First-principles data

With r2SCAN+SOC, we obtain for Cu2LiPtTi8 [C2/m] a density of states N(E) averaged over approximately EF ± 0.4 eV of 0.716 states/eV per atom and an excess enthalpy over a mechanical mixture of Cmmm Ti4LiCu and Cmmm Ti4PtCu of 1.287 meV/atom.
With r2SCAN+SOC, we obtain for In3Pd2 [P-3m1] (+2.4% strain applied along the [0001] axis) (remark: doubtful) an elastic strain energy of 4.624 meV/atom.
Calculations on As4MgSn2Zn [I-4] (ε_biax = +2% in the (100) plane) with DFT-PBEsol yield a calculated energy band gap of 0.0 eV.
With WC, we obtain for Au3Ca2 [P-3m1] (remark: without LO-TO splitting) a highest-frequency Γ mode without LO–TO splitting of 208 1/cm.
With r2SCAN+rVV10, we obtain for Ni3In2Ge [P6/mmm] a calculated energy band gap of 0.0 eV.
With DFT (LDA), we obtain for 2H-tungsten ditelluride (+1.6% strain applied along the [0001] axis) a lowest zone-center optical phonon frequency (negative if imaginary) of 22.97 1/cm.
Calculations on HgPb3Se3Te [R3m] (at 2 gigapascals) with GFN1-xTB (tight binding) yield a V/N of 24 Å3/atom.
With PET-OMAD-S (machine-learned potential), we obtain for SbSn7 [I-42m] a V/N of 27 Å3/atom.
With HSE12, we obtain for Ag3AuLa2Si4 [C222] (at 1.5 gigapascals) a density of states N(E) averaged over approximately EF ± 0.2 eV of 0.182 states/eV per atom.
Calculations on CoCu8IrNi2 [I4/mmm] with AM05 (remark: doubtful: it includes the strain energy of another functional's geometry) yield a ΔEf of 0.1 eV/atom.
Calculations on Be5MgS2Te4 [P3m1] (-3% strain applied along the [0001] axis) with DFT-PBEsol yield a lowest zone-center optical phonon frequency (negative if imaginary) of 23.36 1/cm.
Calculations on Ba4O3 [P-43m] (ε_biax = +3.6% in the (111) plane) with DFT-HSE06 yield a V/N of 33 Å3/atom.
Calculations on ordered Ta0.5Nb0.5W2 [P-3m1] with DFT-HSE06 yield a calculated energy band gap of 0.0 eV.
With DFT-PBEsol, we obtain for Ag3SbS2TeSe [P1] a V/N of 26 Å3/atom.
With DFT-r2SCAN, we obtain for Cu2InO4Y [P-3m1] (superlattice with a 1 + 1 repeat) a calculated energy band gap of 0.9 eV.
With DFT-PBEsol, we obtain for Fe2LaSi2 [I4/mmm] a V/N of 16 Å3/atom.
Calculations on Ca2CuZn6 [P-3m1] with DFT-PBEsol (remark: doubtful) yield a density of states N(E) averaged over approximately EF ± 0.2 eV of 0.410 states/eV per atom.
With r2SCAN+D3(BJ)-ATM, we obtain for barium zirconium sulfide [R-3c] an effective mass of electrons of 0.34 m0.
Calculations on ordered Ga0.5Al0.5N [P4/mmm] (ε_biax = +1% in the (100) plane) with DFT-HSE06 yield a calculated minimum direct band gap of 3.481 eV.
Calculations on KNiF2Cl2 [P4/mmm] (on the lattice of KTiF2Cl2) with DFT-r2SCAN (remark: without LO-TO splitting) yield a highest-frequency Γ mode without LO–TO splitting of 370 1/cm.
Calculations on AgGeV [P4/nmm] with BLYP yield a V/N of 18 Å3/atom.
With BEEF-vdW, we obtain for Ga2GeRb2Si [P-6m2] (ε_biax = +1% in the (0001) plane) a lowest zone-center optical phonon frequency (negative if imaginary) of 29.37 1/cm.
Calculations on MgHg2SSe2 [Immm] with DFT-PBEsol yield a ΔEf of -0.4 eV/atom.
With TASK, we obtain for KTlSSe [I212121] a reciprocal of the direction-averaged inverse hole effective mass of 0.855 m0.